Relaxed structures from a DFT study of Si on Hf's site near the interface of orthorhombic Hf0.5Zr0.5O2(100) on amorphous SiO2

They can include metastable forms and reference structures, such as a clean host or a free molecule. Learned potentials proposed many of the starting structures, and made any amorphous part.

A periodic cell (Hf49O348Si75Zr50), relaxed in HSE06:
522
Lattice="11.3553 11.343 0 -11.2586 11.343 0 0 0 25.8547" pbc="T T T"
O -1.571 19.327 0.007
O -1.619 8.012 0.052
O -0.111 10.269 0.097
O -0.072 21.597 0.051
O 2.878 6.009 0.165
O 4.942 7.662 0.244
O 6.78 12.436 0.174
O 2.935 17.357 0.159
O 0.343 6.813 0.337
O -6.346 7.672 0.251
O -4.035 8.887 0.28
O 7.261 8.856 0.262
O -4.507 12.411 0.262
O -1.948 13.231 0.279
O 9.352 13.248 0.285
O 0.396 18.131 0.302
O -8.871 10.931 0.358
O 2.449 10.929 0.384
O -6.364 15.496 0.42
O 4.96 15.506 0.415
Zr -8.883 13.188 0.93
Zr -2.145 15.466 0.936
Zr -2.204 4.153 0.957
Hf 1.096 5.004 0.957
Zr 2.459 13.189 0.968
Hf 1.138 16.327 0.955
Hf -7.765 9.3 1.059
Hf 3.553 9.301 1.068
Zr 0.026 19.931 1.2
Zr 4.642 5.855 1.317
Zr -0.025 8.609 1.258
Zr -4.48 10.684 1.35
Zr 6.816 10.71 1.27
Zr 4.698 17.209 1.31
Hf -3.086 7.426 1.43
Hf 10.487 11.947 1.43
Hf -5.36 14.138 1.381
Hf 5.959 14.147 1.371
Hf -3.031 18.741 1.393
Hf -0.796 11.974 1.464
O 8.767 10.756 1.743
O -0.407 3.738 1.842
O -2.54 10.817 1.838
O -7.056 12.971 1.763
O 4.291 12.977 1.793
O -0.342 15.056 1.835
O -4.718 6.237 1.893
O 1.857 8.476 1.914
O -4.669 17.568 1.853
O 1.9 19.794 1.87
O 2.001 3.41 2.436
O -6.02 10.121 2.441
O 5.318 10.084 2.405
O -3.583 14.684 2.37
O 7.732 14.694 2.435
O 0.904 1.1 2.451
O 0.978 12.446 2.466
O 2.071 14.766 2.453
O -2.425 5.642 2.599
O 3.159 5.585 2.644
O -1.438 7.981 2.607
O -2.351 16.961 2.573
O -1.359 19.282 2.559
O 4.144 7.908 2.671
O -7.152 7.953 2.685
O -0.31 10.262 2.731
O 6.519 12.376 2.748
O 3.26 16.948 2.663
O -0.256 21.579 2.685
O 0.685 6.187 2.94
O -4.864 12.442 2.888
O 0.763 17.515 2.917
O 7.487 8.674 2.975
O -3.846 8.781 2.963
O -8.348 10.715 2.985
O 3.014 10.765 3.029
O -5.979 15.419 3.011
O 5.347 15.417 3.01
O -1.533 1.643 3.096
O -1.467 13.026 3.122
Zr 0.22 2.87 3.601
Zr 2.416 7.324 3.637
Zr -6.785 11.848 3.567
Zr 4.638 11.861 3.62
Zr 0.315 14.225 3.634
Zr -4.163 16.484 3.644
Zr 2.47 18.687 3.611
Zr -4.258 5.149 3.671
Zr 9.248 9.694 3.724
Zr -2.088 9.767 3.787
Hf 3.417 4.051 3.978
Hf -1.017 6.331 4.036
Hf 5.649 8.582 3.964
Hf -5.654 8.667 4.027
Hf -10.098 10.883 3.98
Hf 1.258 10.9 3.992
Hf -3.282 13.236 4.039
Hf 7.986 13.173 4.025
Hf 3.488 15.446 4.029
Hf -0.939 17.657 4.027
O -7.835 13.316 4.441
O -0.983 4.267 4.519
O 5.806 6.508 4.49
O -5.457 6.595 4.491
O 1.263 8.816 4.514
O 8.109 11.117 4.535
O 3.585 13.355 4.472
O -0.836 15.637 4.537
O 1.299 20.152 4.494
O -3.284 11.206 4.618
O -3.714 15.001 4.913
O 0.478 1.298 5.018
O 5.072 10.342 5.02
O 0.588 12.645 5.03
O 2.836 5.767 5.126
O -1.734 8.125 5.076
O -6.203 10.508 5.077
O 7.348 14.924 5.061
O 2.825 17.198 5.121
O -1.665 19.472 5.063
O 1.641 3.565 5.201
O -2.835 5.856 5.233
O 1.765 14.912 5.242
O -2.753 17.236 5.212
O 3.954 8.07 5.268
O -7.331 8.155 5.287
O -0.599 10.401 5.287
O 6.249 12.646 5.345
O -0.536 21.737 5.27
O 0.233 6.546 5.696
O 6.965 8.821 5.662
O -4.334 8.888 5.694
O -8.858 11.096 5.694
O 2.499 11.099 5.71
O -6.573 15.377 5.747
O 4.757 15.639 5.715
O 0.265 17.911 5.717
O -5.078 13.071 5.767
O -2.035 13.377 5.775
O 9.214 13.388 5.753
Zr -9.061 13.143 6.242
Zr -2.209 4.105 6.301
Zr 4.606 6.347 6.296
Zr 0.081 8.647 6.276
Zr 6.848 10.89 6.284
Zr 2.371 13.156 6.288
Zr -2.183 15.421 6.314
Zr 4.623 17.725 6.293
Zr 0.139 19.991 6.274
Zr -4.468 11.076 6.407
Hf -3.206 7.477 6.603
Hf -7.657 9.727 6.642
Hf 3.654 9.679 6.606
Hf -0.876 11.991 6.645
Hf 10.369 11.974 6.612
Hf -3.11 18.786 6.583
Hf 1.377 5.131 6.651
Si -6.006 14.14 6.683
Hf 5.901 14.235 6.669
Hf 1.406 16.485 6.66
O -4.882 6.269 7.123
O 1.938 8.552 7.13
O -4.813 17.539 7.096
O -0.359 3.999 7.16
O -2.616 10.842 7.207
O 8.665 10.841 7.183
O -7.183 13.061 7.155
O 4.192 13.096 7.197
O -0.3 15.329 7.184
O 1.978 19.953 7.15
O 0.787 1.133 7.576
O -1.4 7.958 7.644
O 5.413 10.223 7.643
O 0.916 12.471 7.595
O -1.344 19.322 7.642
O 3.2 5.603 7.693
O -5.905 10.236 7.682
O 7.671 14.788 7.719
O 3.196 17.024 7.686
O -2.533 5.699 7.843
O 4.294 7.951 7.836
O -0.243 10.209 7.831
O -2.468 17.093 7.825
O -0.236 21.575 7.832
O 1.983 3.371 7.898
O -7.036 8 7.88
O 2.052 14.748 7.944
O -3.376 14.779 7.894
O 6.57 12.505 7.988
O -4.678 12.338 8.157
O -5.949 14.992 8.169
O 0.782 6.262 8.326
O 7.534 8.577 8.315
O 0.821 17.634 8.339
O -1.546 1.773 8.42
O -3.77 8.579 8.355
O 3.092 10.807 8.367
O -8.235 10.857 8.381
O 5.299 15.323 8.42
O -1.417 13.02 8.475
Zr -4.226 16.483 8.847
Zr 0.167 2.883 8.934
Zr -4.36 5.23 8.91
Zr 2.516 7.424 8.87
Zr 9.23 9.736 8.89
Zr -2.055 9.754 8.902
Zr 2.56 18.781 8.887
Zr -6.471 11.955 9.037
Zr 4.798 11.973 8.965
Zr 0.239 14.226 8.953
Hf -10.087 10.818 9.145
Hf -1.088 6.426 9.17
Hf 1.247 10.825 9.153
Hf -1.027 17.771 9.183
Hf 3.418 3.999 9.332
Hf -5.589 8.703 9.306
Hf 5.726 8.676 9.272
Hf -3.301 13.28 9.357
Hf 7.972 13.276 9.359
Hf 3.48 15.382 9.357
O 5.722 6.546 9.635
O -5.592 6.621 9.693
O 1.25 8.76 9.655
O 1.27 20.12 9.662
O -0.979 4.359 9.818
O -0.906 15.712 9.839
O 8.319 11.287 9.983
O -7.706 13.306 9.995
O 3.611 13.315 9.995
O 0.661 1.225 10.083
O -2.924 11.261 10.067
O 0.741 12.561 10.1
O 2.749 5.808 10.225
O -1.685 8.163 10.236
O 5.193 10.45 10.231
O -1.643 19.503 10.23
O -6.143 10.456 10.299
O 2.793 17.176 10.256
O -2.874 5.979 10.398
O -0.537 10.376 10.368
O -3.965 15.05 10.45
O 7.358 15.059 10.411
O -2.826 17.302 10.373
O -0.532 21.728 10.369
O 3.919 8.175 10.51
O 1.648 3.55 10.572
O -7.406 8.202 10.557
O 6.253 12.795 10.64
O 1.681 14.889 10.638
O -5.039 12.781 10.688
O 7.035 8.946 10.924
O -6.55 15.62 10.932
O 0.031 6.56 10.989
O -4.269 8.968 10.96
O 0.075 17.914 11.016
O -2.141 2.222 11.144
O 2.319 10.846 11.116
O -9.031 10.85 11.122
O 4.724 15.658 11.055
O -2.072 13.571 11.157
Zr 4.495 6.381 11.385
Zr 0.147 8.666 11.443
Zr -2.256 4.286 11.49
Zr -9.072 12.882 11.508
Zr 2.243 12.897 11.518
Zr -2.2 15.621 11.495
Zr 4.513 17.752 11.454
Zr 0.191 20.02 11.456
Zr -4.529 10.963 11.733
Zr 6.738 10.961 11.681
Hf -1.284 11.749 11.662
Hf 10.019 11.756 11.666
Hf 1.253 5.271 11.821
Hf -3.057 7.563 11.834
Hf -3.009 18.894 11.817
Hf 1.284 16.611 11.857
Hf -5.322 14.383 12.105
Hf 5.958 14.397 12.121
O -4.856 17.712 12.13
O -4.91 6.396 12.155
O 1.839 8.234 12.279
Hf -7.936 9.516 12.324
Hf 3.376 9.483 12.301
O 1.878 19.61 12.299
O -0.421 4 12.486
O -0.383 15.34 12.526
O 0.276 1.491 12.583
O 8.448 11.125 12.598
O 0.332 12.83 12.59
O -2.835 11.154 12.662
O 3.034 5.814 12.788
O 3.053 17.178 12.833
O -1.4 8.187 12.881
O -0.332 10.33 12.935
O -1.365 19.538 12.877
O -0.306 21.689 12.948
O -2.514 5.81 12.989
O -7.779 12.334 12.962
O 3.525 12.369 12.982
O -2.471 17.156 12.982
O 4.634 7.747 13.129
O -6.124 10.403 13.114
O 5.167 10.41 13.079
O 6.136 12.62 13.142
O 1.903 3.283 13.234
O -6.675 7.756 13.184
O -5.167 12.629 13.176
O -3.787 15.157 13.239
O 7.509 15.168 13.229
O 1.942 14.628 13.287
Si 0.291 2.878 13.388
Si 0.333 14.206 13.412
Si 6.115 7.241 13.536
O -3.999 8.302 13.529
O 7.295 8.29 13.499
O -6.731 14.793 13.514
Si -5.184 7.258 13.568
O 4.588 14.786 13.582
O 0.829 5.865 13.734
Si -6.463 11.861 13.797
Si 4.84 11.864 13.787
O 0.851 17.21 13.773
Si -0.958 9.284 14.017
Si -0.936 20.634 14.019
Si -3.484 5.169 14.145
Si -3.438 16.509 14.139
O -8.595 9.873 14.185
O 2.723 9.868 14.157
Si 3.172 3.527 14.345
Si 2.305 6.141 14.278
Si 2.323 17.485 14.325
Si 3.217 14.868 14.39
O -4.805 6.042 14.612
O -4.769 17.378 14.591
O -0.248 2.694 14.847
O 0.324 8.728 14.81
O 0.346 20.089 14.819
O -0.234 13.996 14.861
O 2.91 4.905 15.134
O -2.081 9.598 15.137
O 9.185 9.595 15.127
O 2.557 7.453 15.161
Si 1.893 8.937 15.163
O 2.945 16.251 15.173
O 2.568 18.803 15.201
Si 1.915 20.292 15.186
O -6.516 12.02 15.422
O 4.81 12.019 15.414
O -8.391 13.719 15.443
O -2.611 4.994 15.489
O 2.925 13.717 15.492
O -2.57 16.349 15.487
O 0.407 11.632 15.998
O -10.908 11.651 15.973
Si -0.236 1.789 16.185
Si -0.212 13.101 16.202
Si -7.174 13.19 16.361
Si 4.16 13.178 16.377
O -1.785 7.353 16.463
O -6.209 14.499 16.531
O -1.75 18.705 16.467
Si -2.07 8.944 16.633
O -1.761 12.908 16.615
O 9.565 12.96 16.582
O 5.127 14.485 16.554
Si -2.062 20.291 16.628
Si -1.9 5.769 16.734
O 1.81 9.552 16.679
Si -1.863 17.119 16.735
O 1.814 20.914 16.701
O -0.504 5.017 17.061
O -0.47 16.361 17.064
Si 0.573 21.854 17.143
Si 0.575 10.484 17.152
O 0.557 2.654 17.296
O 0.572 13.978 17.309
O -3.778 14.406 17.331
O 7.774 9.147 17.432
O -3.489 9.158 17.437
O -0.824 9.668 17.395
O 7.552 14.4 17.368
O -0.827 21.04 17.382
Si -5.237 14.917 17.753
Si 6.091 14.911 17.778
O 3.725 12.744 17.882
O -7.628 12.767 17.863
Si -2.574 13.506 17.872
Si 8.772 13.505 17.872
Si -0.211 3.817 18.122
O -2.68 5.559 18.117
Si -0.189 15.153 18.121
O -2.65 16.913 18.114
O -5.182 16.49 18.157
O 6.143 16.487 18.171
O 0.898 11.303 18.514
O -10.515 11.362 18.498
O -1.547 3.087 18.714
O 8.204 12.249 18.692
O -3.192 12.291 18.72
O -1.538 14.44 18.704
Si -4.199 8.917 18.903
Si 7.057 8.909 18.897
Si -3.97 5.805 19.017
O -5.73 14.082 19.043
Si -3.944 17.147 19.012
O 5.606 14.077 19.072
O 5.444 9.047 19.187
O -5.809 9.068 19.197
O 0.665 4.336 19.346
O -3.98 7.378 19.292
O 7.292 7.375 19.297
Si -7.047 13.198 19.333
O 0.7 15.659 19.342
Si 4.292 13.185 19.354
O 1.26 6.903 19.701
O 1.339 18.22 19.678
O -3.475 9.947 19.917
O 7.756 9.952 19.913
Si 0.329 10.945 19.984
Si -2.796 11.405 20.005
Si 8.504 11.374 20.009
O 0.681 20.707 20.011
Si 0.361 22.269 19.98
O 0.538 9.367 20.092
O -1.218 11.278 20.085
O -6.617 11.872 20.121
O 4.726 11.864 20.148
O 10.061 11.136 20.184
O -3.843 5.069 20.442
Si 1.158 5.44 20.384
O -8.183 8.671 20.413
O 3.074 8.716 20.422
O -7.992 14.015 20.382
O 3.346 14.001 20.402
O -3.813 16.4 20.43
Si 1.208 16.763 20.371
Si 1.538 8.233 20.584
Si -6.585 8.791 20.617
Si 4.679 8.785 20.615
Si 1.628 19.554 20.552
O 2.636 5.111 20.913
O 2.673 16.424 20.924
O -10.269 11.765 21.134
O 1.05 11.76 21.159
O -6.184 15.669 21.242
O 5.122 15.716 21.239
O -3.261 12.194 21.311
O 8.029 12.225 21.272
Si 3.55 3.906 21.429
O 5.188 7.441 21.365
O -6.056 7.463 21.378
Si 3.613 15.244 21.442
O 0.191 5.525 21.687
O 5.053 9.928 21.703
O -6.25 9.953 21.697
Si -6.602 11.516 21.704
Si 4.723 11.496 21.728
Si -4.679 15.944 21.711
Si 6.629 15.964 21.715
O 0.236 16.867 21.665
O 1.065 7.945 22.109
O 1.11 19.29 22.069
O -4.018 14.589 22.27
O 7.259 14.594 22.266
O 3.307 11.747 22.406
O -8.016 11.764 22.385
Si -4.033 12.993 22.445
Si 7.28 13 22.436
O -5.54 12.424 22.508
O 5.792 12.388 22.545
Si -9.589 11.986 22.566
Si 1.735 11.978 22.59
Si 0.451 6.632 22.85
O -4.764 17.104 22.841
Si 0.511 17.975 22.823
O -4.788 5.77 22.858
Si -5.809 7.031 22.92
Si 5.467 7.015 22.905
O 3.314 3.674 23.019
O 3.401 15.002 23.035
O 1.354 2.119 23.152
O 1.434 13.456 23.175
O 4.093 6.681 23.668
O -0.904 6.798 23.708
O -10.103 10.911 23.674
O 1.212 10.911 23.705
O 4.166 18.033 23.668
O -0.845 18.12 23.682
O -5.112 8.23 23.783
O 6.175 8.209 23.765
O -3.239 12.699 23.826
O 8.124 12.749 23.798
O 1.684 17.581 23.843
O 1.614 6.229 23.877
Si 2.459 2.854 24.125
Si 2.545 14.186 24.147
Si 2.833 6.952 24.678
Si 2.893 18.294 24.667
O -7.989 13.092 24.958
O 3.351 13.084 24.989
O 2.674 8.477 25.179
O 2.734 19.822 25.16
Si -1.115 6.477 25.3
Si -5.416 8.705 25.279
Si 5.881 8.68 25.264
Si -10.186 11.09 25.261
Si 1.132 11.098 25.292
Si -3.346 13.238 25.318
Si 7.974 13.269 25.293
Si -1.061 17.788 25.269
O 1.831 3.587 25.487
O -0.632 4.835 25.548
O 1.915 14.926 25.502
O -0.568 16.148 25.526
O 5.214 10.109 25.639
O -3.829 14.744 25.634
O -6.092 10.122 25.673
O 7.494 14.772 25.651
O 0.564 1.213 25.777
O -2.668 5.935 25.846
O 0.636 12.568 25.803
O -2.609 17.241 25.816
